Computed values

At the BEEF-vdW level, Mg3La2Zn3 in R3m shows a N(E) within ~0.4 eV of E_F of 0.478 states/eV per atom.
According to r²SCAN, germanium replacing boron (site 2 of 2) in Al2B3N5 in Imm2 (on 1 of 15 sublattice sites) has a lattice parameter a of 2.782 Å, a b-axis length of 13.87 Å, a lattice constant c of 4.025 Å, a mean distance between the dopant and its 4 nearest neighbours of 1.846 Å and a change in average atomic volume of 2.608 %.
According to r²SCAN, a neutral titanium monovacancy in Ti2Ru3Ga in P4/mmm (24-atom supercell) has a N(E) within ~0.4 eV of E_F of 0.630 states/eV per atom.
At the r²SCAN level, ZrTaNi4Si4 in Cmmm shows a ΔE_f of -0.67 eV per atom.
At the HSE06 level, a neutral O interstitial in FrLiWO4 in I-4 (28-atom cell, from the pure elements) shows a formation enthalpy of 2.54 eV.
According to r²SCAN, Ba5Mg in C2/m has a separation of the closest pair of atoms of 3.694 Å.
At the HSE06 level, K4ThO4 in C2/m shows a separation of the closest pair of atoms of 2.285 Å.
At the SevenNet-0 (machine-learned potential) level, GeSeO in P31 shows a ΔE_f of -0.83 eV per atom.
At the MACE-MPA-0 (machine-learned potential) level, MgCrO3 in R-3 shows a G_Hill of 61.48 GPa, an aggregate Young's modulus Y (VRH) of 163.5 GPa, a stiffness matrix element C11 of 266.8 GPa, a stiffness matrix element C12 of 143.9 GPa, a stiffness matrix element C13 of 95.19 GPa and a stiffness matrix element C33 of 249.2 GPa.
At the PBEsol level, the (11-20) surface of CoNiAl6 in R3m (6.9 Å thick layer) shows a net spin moment of 0.19 μB per atom.
According to HSE06, the (100) surface of FePd3Cu in Cmcm (7.8 Å film) (remark: doubtful: it includes the strain energy of another functional's geometry) has a surface energy σ of 1.55 J/m^2.
At the HSE06 level, Cs4CuAg3O4 in Fmm2 shows a B_0 of 23 GPa.
According to r²SCAN+rVV10, tellurium replacing copper in chalcopyrite-type CuPN2 (on 1 of 8 sublattice sites) has a calculated widest DOS gap near the Fermi level E_F of 0.396 eV and a calculated HOMO-LUMO energy gap ΔE_HL of 0.396 eV.
According to vdW-DF3-opt2, a neutral hafnium monovacancy in Hf2TiNi4Ge4 in Immm (33-atom supercell) has a N(E) within ~0.4 eV of E_F of 0.560 states/eV per atom.
According to HISS, the (010) surface of Cu2O3 in Fdd2 (11.9 Å film) has a valence band maximum below the vacuum level of 8.53 eV.
According to BEEF-vdW, a neutral Hf vacancy in HfTa3Nb2N6 in P3m1 (48-atom cell) has a N(E) within ~0.4 eV of E_F of 0.249 states/eV per atom.
According to PBEsol, silver replacing palladium in SrPdP in P213 (on 1 of 8 sublattice sites) has a N(E) within ~0.4 eV of E_F of 0.365 states/eV per atom.
According to HSE06, a slab cut parallel to the (11-20) plane of ditungsten carbide (W2C) (~10 Å thick, outermost W replaced by Nb) has a N(E) within ~0.2 eV of E_F of 0.385 states/eV per atom.
According to HISS, a slab cut parallel to the (100) plane of AgCu4Al2 (thickness t ≈ 8 Å (ordered-cell indices), Ir substitution at the outermost Ag sites) has a N(E) within ~0.2 eV of E_F of 0.320 states/eV per atom.
At the r²SCAN level, Bi substituting for Ge (site 4 of 4) in SnGe in Cm (1 in 16) shows a lattice parameter a of 16.21 Å, a b-axis length of 4.370 Å, a lattice constant c of 7.524 Å, a mean distance between the dopant and its 4 nearest neighbours of 2.881 Å and a change in average atomic volume of 2.299 %.
At the r²SCAN level, the (010) surface of Sc2VC2 in C2/c (9.7 Å thick layer) shows a mean nearest-neighbor separation of 2.078 Å, a height difference between the highest and lowest nuclei in the film of 9.327 Å and a separation of the closest pair of atoms of 1.940 Å.
At the r²SCAN level, the (001) surface of WCr in P4/nmm (12.0 Å thick layer) shows a surface energy σ of 4.14 J/m^2.
According to r²SCAN, bismuth replacing zinc (next to 4 S) in CdZn3S2Se2 in R3m (on 1 of 12 sublattice sites) has a lattice parameter a of 4.052 Å, a lattice constant c of 39.48 Å, a mean distance between the dopant and its 4 nearest neighbours of 2.784 Å and a change in average atomic volume of 3.760 %.
According to PBEsol, Pd3AuSn2Sb6 in R-3 has a min. optical phonon freq. at Γ (imag. as negative) of 46.56 cm^-1.
According to HSE06, La substituting for Ba (site 2 of 2) in Ba3NbFe2O9 in P-3m1 (16.7% La) has a maximum site-projected spin moment of 4.089 Bohr magnetons.
According to HSE06, Ag2SbBS4 in Pmn21 has a calculated widest DOS gap near the Fermi level E_F of 1.926 eV and a calculated HOMO-LUMO energy gap ΔE_HL of 1.926 eV.
According to r²SCAN, indium replacing tin in V3Sn in P4/mmm (on 1 of 8 sublattice sites) has a lattice parameter a of 4.149 Å, a lattice constant c of 3.498 Å, a mean distance between the dopant and its 12 nearest neighbours of 2.793 Å and a change in average atomic volume of -0.029 %.
According to r²SCAN, NiTi in I4/mmm has a net spin moment of 0.19 μB per atom.
According to HSE06, a neutral vanadium monovacancy in CaCo3V4O12 in Im-3 (40-atom supercell) (remark: doubtful: the cells may be in different spin or electronic states, so their differences needn't come from the stated change) has a total spin moment m_s of the cell of 21 Bohr magnetons and a maximum site-projected spin moment of 2.605 Bohr magnetons.
According to DD-r²SCANH, a neutral potassium self-interstitial in dipotassium diselenide (KSe) in P-62m (36-atom supercell) has a maximum site-projected spin moment of 0.101 Bohr magnetons.
According to PBEsol, ScPd4Ga2Al in R-3m has a B_0 of 151 GPa.
According to HSE06, a nanosheet of Mg2MnI6 in P-31m (1-layer slab) (remark: doubtful: it includes the strain energy of another functional's geometry) has a ΔE_f of -1.19 eV per atom.